GGA-PBE run on Ta2CuAl5 (P4/mmm), on the lattice of Mo2CuAl5 finished: calculated band gap = 0.0 eV